{"formula": "BCl3 on clean RuO2(110)", "case": "coverage 0.85 per nm², intact", "xc": "rev-vdW-DF2", "remark": "at best metastable, as a reacted form is lower in r2SCAN+rVV10", "min. d(Cl–Ru), adsorbate Cl to surface Ru [angstrom]": 2.42}